According to rev-vdW-DF2, the band of the antisymmetric deformation of CH3 bonded to Si (6 modes per cell) at the reacting site after the step SiMe3Cl → SiMe3* + Cl* on unpassivated Si(100) reconstructed into asymmetric dimers with p(2×2) periodicity (simulation cell of 1.2 nm²) (remark: the product may have lower forms) has a harmonic wavenumber (intensity-weighted mean) of 1397 cm-1.
At the DFT-PBEsol level, the band of the O-H stretch of weakly hydrogen-bonded OH bonded to Si (2 modes per cell) at the reacting site after the step O-H* + Si(nPr)Cl3 → O-SiCl3* + C3H8 on OH-terminated α-cristobalite SiO2(101) with 4.9 single Si-OH groups per nm² (simulation cell of 1.6 nm²) (remark: such values missed their lab check in r2SCAN+rVV10; the product may have lower forms) shows a harmonic wavenumber (intensity-weighted mean) of 3566 cm-1.